DFT results

According to DFT-HSE06, FeGa2Zr6N3 in C2/m, #12 has a ΔHf of -1.1 eV/atom.
According to r²SCAN+SOC, BaAgIn2 in R3m has a ΔHf of -0.4 eV/atom.
At the PET-OMAD-S (machine-learned potential) level, BiSnCu in F-43m, #216 shows a ΔHf of 0.1 eV/atom.
At the WC level, AlCuIr2 in Fm-3m, #225 (remark: doubtful: it includes the strain energy of another functional's geometry) shows a ΔHf of -0.3 eV/atom.
At the DFT-HSE06 level, HgCaSrF6 in Imm2, #44 (remark: doubtful: it includes the strain energy of another functional's geometry) shows a ΔHf of -3.2 eV/atom.
At the DFT-r2SCAN level, Mg3BeSe4 in I-42m, #121 shows a ΔHf of -1.3 eV/atom.
According to r²SCAN+D3(BJ), AuC2N3 in Cmcm, #63 (remark: doubtful) has a ΔHf of 0.4 eV/atom.
According to DFT-HSE06, AlCrH6 in R-3, #148 has a ΔHf of 0.0 eV/atom.
At the RPA@PBEsol level, PtAl4 in R-3m (remark: doubtful: it includes the strain energy of another functional's geometry) shows a ΔHf of -0.3 eV/atom.
At the optB88-vdW level, GaZnRhMg in F-43m, #216 shows a ΔHf of -0.4 eV/atom.
At the SevenNet-0 (machine-learned potential) level, CaGeIn4O8 in R3m, #160 shows a ΔHf of -1.7 eV/atom.
At the r²SCAN+rVV10 level, Zn3CuY3Si2 in P-62m, #189 (remark: doubtful: it includes the strain energy of another functional's geometry) shows a ΔHf of -0.6 eV/atom.